DFT results

compound & space group & method & remark & result \\
\hline
ScCu4Cd & F-43m & PBEsol & - & volume 14 Å³ per atom \\
InGaAs$_{2}$O$_{8}$ & C2, no. 5 & PBEsol & - & bulk modulus 13 GPa \\
Sc$_{6}$Bi$_{2}$PS$_{3}$ & C2/m, no. 12 & LDA & - & energy of formation -1.5 eV per atom \\
diphosphorus triselenide & P$\bar{3}$m1, no. 164 & MACE-MPA-0+D3(BJ) (machine-learned potential) & without LO-TO splitting & top optical phonon 347 cm⁻¹ \\